We ran r²SCAN+rVV10//rev-vdW-DF2 on the reaction RhCl(CO)2* → Rh(CO)2* + Cl* on Si-terminated MnP-type RhSi(011) (axes b < a < c) precovered with 7.6 Cl per nm² (slab cell with a surface area of 1.58 nm²) (remark: the same calculation in rev-vdW-DF2 missed its lab check on clean surfaces' barriers; the layer rearranges into a higher form than its reference, and a lower one may exist; an adsorbed state may be short-lived) and found that its forward activation barrier from the adsorbed reactant is 0.16 eV. We ran rev-vdW-DF2 on the reaction Si3H8* → SiH3SiH2SiH2* + H* on Si-terminated IrSi(011) (axes b < a < c) precovered with 2.5 CH2CHCH2 per nm² (slab cell with a surface area of 1.57 nm²) (remark: this method missed its lab check on clean surfaces' barriers; it may split as it lands; the saddle has no imaginary mode on a rigid slab; the layer rearranges into a higher form than its reference, and a lower one may exist; the saddle is mainly another motion than the bond's breaking) and found that its forward activation barrier from the adsorbed reactant is 0.53 eV. We ran optB88-vdW//rev-vdW-DF2 on the reaction CHC* → C2* + H* on Al/Cu-terminated η2-CuAl(001) (axes b < c < a) (remark: the same calculation in rev-vdW-DF2 missed its lab check) and found that its forward activation barrier from the adsorbed reactant is 0.91 eV. When SiF₂N(CH₃)₂(ads) → N(CH₃)₂(ads) + SiF₂(ads) on NiSi(010) (Ni–Si termination, axis order b < a < c) is calculated with RPBE//rev-vdW-DF2, the forward activation barrier from the adsorbed reactant is 0.62 eV. We ran r²SCAN+rVV10//rev-vdW-DF2 on the reaction Al(N(CH3)2)3* → Al(N(CH3)2)2* + N(CH3)2* on Al/Sc-terminated Al3Sc(111) precovered with 10.3 Sc per nm² (2.03 nm² cell) (remark: the same calculation in rev-vdW-DF2 missed its lab check on clean surfaces' barriers; the surface itself rearranges; may include the slab's own magnetism) and found that its forward activation barrier from the adsorbed reactant is 0.28 eV, its transition-state energy referenced to the vapor-phase reactant is -3.88 eV and its ΔE_TS relative to the clean surface (gas-phase reference for both) is -2.26 eV. When the reaction Ni(tmeda)Cl2* → NiCl2* + tmeda* on Al-terminated NiAl(100) (tmeda: tetramethylethylenediamine) is calculated with rev-vdW-DF2 (remark: this method missed its lab check; the barrier may be far too high, as the path may not begin at the reactant's lowest pose; it probably has a faster way to split; only an estimate, as no saddle converged), the forward activation barrier from the adsorbed reactant is 1.12 eV and the transition-state energy referenced to the vapor-phase reactant is -4.08 eV. We ran rev-vdW-DF2 on the F-transfer step from adsorbed IrF₃ to the Ir(100) surface, IrF₃* → IrF₂* + F* (remark: this method missed its lab check; further bonds break past the saddle) and found that its forward activation barrier from the adsorbed reactant is 0.38 eV. When Cl loss from SiHCl₃* to give SiHCl₂* and Cl* on the Si-terminated (112) facet of tetragonal-phase MoSi₂ already carrying 12.1 O adatoms per nm² (slab cell with a surface area of 1.24 nm²) is calculated with RPBE//rev-vdW-DF2 (remark: the surface itself rearranges; the layer has a lower arrangement that the search missed; may include a further rebuilding of the surface; the barrier may be too low, as DFT didn't follow the whole path; the reactant is unbound in this method, so this means little), the forward activation barrier from the adsorbed reactant is 1.51 eV. We ran r²SCAN+rVV10//rev-vdW-DF2 on the reaction Ru(CH3C(CH2)CC(CH2)CH3)(dmpd)* → Ru(dmpd)* + CH3C(CH2)CC(CH2)CH3* on Ru(10-11) (dmpd: 2,4-dimethylpentadienyl) (remark: the same calculation in rev-vdW-DF2 missed its lab check; close to its periodic image, so may depend on the cell's size) and found that its forward activation barrier from the adsorbed reactant is 0.58 eV. We ran RPBE//rev-vdW-DF2 on the reaction CH3OH* → CH3* + OH* on Si/Ti-terminated C54-TiSi2(131) (axes a < b < c) and found that its forward activation barrier from the adsorbed reactant is 1.20 eV and its transition-state energy referenced to the vapor-phase reactant is 0.43 eV. When the reaction H2* → 2 H* on Al/Rh-terminated RhAl(110) precovered with 15.8 Al per nm² (slab cell with a surface area of 1.01 nm²) is calculated with r²SCAN+rVV10//rev-vdW-DF2 (remark: the same calculation in rev-vdW-DF2 missed its lab check on clean surfaces' barriers; the surface itself rearranges), the forward activation barrier from the adsorbed reactant is 0.94 eV, the activation barrier for the back reaction starting from separately adsorbed products is 0.92 eV and the transition-state energy referenced to the vapor-phase reactant is 0.91 eV. We ran RPBE//rev-vdW-DF2 on the elementary step RhO(hfac)* ⟶ Rh(hfac)* + O* on Rh(211) (hfac: hexafluoroacetylacetonate) and found that its forward activation barrier from the adsorbed reactant is 0.13 eV. We ran r²SCAN+rVV10//rev-vdW-DF2 on the splitting of surface-bound SiH₃OCH(CH₂N(CH₃)₂)(CH₃) into surface-bound SiH₂OCH(CH₂N(CH₃)₂)(CH₃) and one hydrogen adatom on the (111) face of nickel (remark: the same calculation in rev-vdW-DF2 missed its lab check; the path may rise further; it probably has a faster way to split; only an estimate, as no saddle converged) and found that its forward activation barrier from the adsorbed reactant is 0.16 eV and its transition-state energy referenced to the vapor-phase reactant is -0.72 eV. We ran r²SCAN+rVV10//rev-vdW-DF2 on the elementary step Nb(CH₃)₃Cl₂* ⟶ Nb(CH₃)₂Cl₂* + CH₃* on NbSi₂(101̄2) (Si termination) precovered with 3.3 N(CH₃)₂/nm² (slab cell with a surface area of 1.53 nm²) (remark: the same calculation in rev-vdW-DF2 missed its lab check on clean surfaces' barriers; the layer rearranges into a higher form than its reference, and a lower one may exist; the search may have missed a lower arrangement of the layer) and found that its forward activation barrier from the adsorbed reactant is 0.21 eV, its transition-state energy referenced to the vapor-phase reactant is -0.73 eV and its ΔE_TS relative to the clean surface (gas-phase reference for both) is 0.78 eV. We ran RPBE//rev-vdW-DF2 on the reaction W(CH3)* → W* + CH3* on Si-terminated tetragonal WSi2(112) precovered with 14.5 Si per nm² (slab cell with a surface area of 1.24 nm²) (remark: the surface itself rearranges; the search may have missed a lower arrangement of the layer) and found that its forward activation barrier from the adsorbed reactant is 0.85 eV. When the surface reaction NO(a) → N(a) + O(a) on Si-terminated HfSi(210), indexed with b < c < a is calculated with optB88-vdW//rev-vdW-DF2 (remark: the same calculation in rev-vdW-DF2 missed its lab check), the forward activation barrier from the adsorbed reactant is 0.43 eV.